DFT results

formula  symmetry  case  measured  functional  HSE06 absorption coefficient at 445 nm [per μm]  HSE06 high-frequency dielectric constant in the independent-particle approximation
chalcopyrite ZnSiAs2  I-42d  wavelength: 445  electronic permittivity = 10.475 (along c)  HSE06 with independent particles  10.50  9.57